Simulation summary

We ran r2SCAN on HSE06 geometries on interstitial Au in alpha-quartz SiO2 (P3221) (charge +2, spin 1/2, about C2 symmetry, nucleus: Au with 2 O at 2.04 Å, part of the defect and with the most spin) (remark: transition-metal guests' couplings missed their lab check; the orbital term is left out, and may be large) and found that its isotropic ¹⁹⁷Au hyperfine coupling a is 394 MHz and its axial ¹⁹⁷Au hyperfine coupling b (A∥ = a + 2b) is 21.4 MHz.